Q: What does SCAN+rVV10 give for tetragonal Bi2O2Te in I4/mmm ((100) biaxial strain, ε = +0.8%)?
A: The density of states within about 0.2 eV of the Fermi energy is 0.047 states/eV per atom, the E(ε) − E(0) is 0.818 meV atom⁻¹ and the average in-plane stress (tensile positive) is 0.969 GPa.

Task: estimate the r²SCAN result for hexagonal Zr6VSb2 in P-62m.
Answer: formation energy -0.50 eV atom⁻¹

Q: What does rev-vdW-DF2 give for monoclinic HfZrV2S4Se4 in C2/m?
A: The calculated density is 5.379 g cm⁻³, the mean NN distance is 2.484 angstrom, the unit-cell parameter a is 24.04 angstrom, the cell length b is 3.495 angstrom, the c is 6.197 angstrom and the lattice angle β of the conventional cell is 104.7 °.

Task: estimate the mBEEF result for orthorhombic MnFe3C4 in Pmm2 (constrained to the MnFe3B4 lattice) (remark: doubtful: a control may not isolate what it is meant to, or may not be quite as described).
Answer: density of states within about 0.2 eV of the Fermi energy 0.427 states/eV per atom, spin polarization around the Fermi energy 6.38 % and maximum atom-resolved spin moment 2.571 μB

Task: estimate the r²SCAN result for CuAgP2O4 in P1.
Answer: calculated density 4.170 g cm⁻³, mean NN distance 1.674 angstrom, unit-cell parameter a 4.312 angstrom, cell length b 5.072 angstrom, c 6.391 angstrom and ⟨d_NN⟩ (P site, 3-fold coordination) 1.595 angstrom

Q: What does PET-OMat-S (machine-learned potential) give for hexagonal Mo2Co3Ni3 in P-6m2?
A: The Hill-averaged shear modulus G_H is 109.0 GPa, the Hill-averaged Young's modulus is 283.9 GPa, the C11 is 394.8 GPa, the C12 is 168.1 GPa, the C13 is 149.9 GPa and the C33 is 422.4 GPa.

Task: estimate the rVV10 result for triclinic C9H5N in P-1 (at 0.5 GPa) (remark: without LO-TO splitting).
Answer: highest-frequency Γ mode without LO–TO splitting 3133 cm-1

Q: What does HSE06+D3 give for triclinic C6Al2Cl10N2S4 in P-1 (at 1 GPa)?
A: The conduction-band effective mass is 2.28 m0.

Q: What does PET-OMat-S (machine-learned potential) give for MoCrIr6 in P4/mmm (-3% uniaxial strain along [100])?
A: The E(ε) − E(0) is 22.77 meV atom⁻¹ and the axial stress under uniaxial loading (tensile positive) is -17.61 GPa.

Task: estimate the HISS result for rhombohedral BeCd3S2Te2 in R3m.
Answer: calculated bandgap 1.34 eV

Q: What does r2SCAN+D3(BJ) give for triclinic CH3F2NOS in P-1 ((100) biaxial strain, ε = +1%)?
A: The V/N is 11.2 A^3/atom.

Task: estimate the PET-MAD-S 1.6+D3(BJ) (machine-learned potential) result for rhombohedral KInBr3 in R3.
Answer: Hill-averaged shear modulus G_H 7.04 GPa, Hill-averaged Young's modulus 18.69 GPa, C11 31.47 GPa, C12 16.94 GPa, C13 13.95 GPa and C33 18.70 GPa

Task: estimate the rVV10 result for hexagonal RhCo3 in P-6m2.
Answer: V/N 12.2 A^3/atom

Task: estimate the HSE06 result for monoclinic PtPdNi6Si4 in Pm.
Answer: calculated bandgap 0.00 eV

Task: estimate the SevenNet-0+D3(BJ) (machine-learned potential) result for tetragonal BiPOS2 in P4/nmm (at 1 GPa).
Answer: V/N 18.5 A^3/atom

Q: What does PBEsol give for Hf2ZrTaW4Si4 in Amm2?
A: The bulk elastic modulus is 218 GPa.